[r2SCAN with semicore states] reduced-density amorphous InGaZnO4 (ρ = 5.53 g cm⁻³), In atom (bonded to 5 O at 2.05 to 2.38 Å), no defects, quench #3 (remark: such values missed their lab check, which had only other elements; a learned potential made the glass): C_Q(¹¹⁵In) = 167 MHz